## Ag2AuY3 (#164)
PBEsol results
C33: 132.9 GPa
C44: 29.65 GPa
direction-averaged Drude plasma frequency: 4.595 eV
basal-plane Drude plasma energy ħω_p: 4.638 eV
Drude plasma energy ħω_p along the c axis: 4.507 eV
product of resistivity and electron mean free path, averaged over directions: 13.40 10⁻¹⁶ Ω m²